r²SCAN+rVV10 predicts that RbCe<sub>2</sub>S<sub>6</sub> in Immm, #71 has a magnetic moment per atom of 0.11 μB/atom.